First-principles data

crystal, space group, method, imaginary part of the interband dielectric function at 0.5 eV, imaginary part of the interband dielectric function at 0.75 eV, imaginary part of the interband dielectric function at 1 eV, imaginary part of the interband dielectric function at 1.25 eV, imaginary part of the interband dielectric function at 1.5 eV, imaginary part of the interband dielectric function at 2 eV
trigonal RhPt₂, P-3m1, DFT-r2SCAN, 210, 124, 73, 44, 35, 22